Simulation summary

PET-OMAD-S (machine-learned potential) gives anatase HfO2 [I41/amd] a total energy with respect to the P21/c structure of 39.72 meV atom⁻¹.